compound & system & method & remark & anharmonic wavenumber (Morse estimate) [cm-1] \\
\hline
amorphous SiO2 with 4.1 OH per nm² & band of the O-H stretch of hydrogen-bonded OH bonded to Si (the lower in wavenumber of 2 such; one mode per cell) at the reacting site before the step O-H* + Hf(NEtMe)4 → O-Hf(NEtMe)3* + HNEtMe, 1.5 nm² cell & r2SCAN+rVV10 & such values missed their lab check in r2SCAN+rVV10; one small patch, and a learned potential made the glass; rough for a hydrogen-bonded group & 3197 \\
AlN(101̄0) with NH₂ and H coadsorbed one per site on all first-layer Al and N atoms respectively & band of the antisymmetric N-H stretch of weakly hydrogen-bonded NH2 bonded to Al (3 modes per cell) at the reacting site after the step N-H* + HfCl4 → N-HfCl3* + HCl, simulation cell of 0.9 nm² & r2SCAN+rVV10 & noisy force constants; the product may have lower forms; rough for a hydrogen-bonded group & 3391 \\
β-Si3N4(0001) with 6.0 NH2 and 6.0 NH per nm² & band of the symmetric N-H stretch of hydrogen-bonded NH2 bonded to two Si (one mode per cell) at the reacting site after the step N-MoF5* + NH3 → N-MoF4(NH2)* + HF (earlier: MoF6 binds at N-H and loses F as HF; one surface proton had also moved), 1.5 nm² cell & r2SCAN+rVV10 & such values missed their lab check in r2SCAN+rVV10; the product may have lower forms; rough for a hydrogen-bonded group & 2927 \\